Formula	Symmetry	System	Method	Result
Al0.867Rh0.133P	F-43m	random alloy	r²SCAN	V/N 20 Å^3/atom
Ga2BiS4	P4/nnc	As atom occupying a S lattice site, at the defect's most favorable μ limit	r2SCAN with HSE06 band edges	E_form (EF at midgap) 0.65 eV
Bi3LaSe6	P21/m	Bi vacancy, 2e site (0.34, 0.25, 0.44)	HSE	trap level Et − Ev (3+/+) 0.15 eV; trap depth Ec − Et (3+/+) 1.42 eV; trap level Et − Ev (+/3−) 0.60 eV; trap depth Ec − Et (+/3−) 0.98 eV
ZnPt2Fe(001) surface	P4/mmm	top layer half a layer of Zn, then Pt	r²SCAN	outward relaxation of surface Zn atoms relative to the slab center -0.24 Å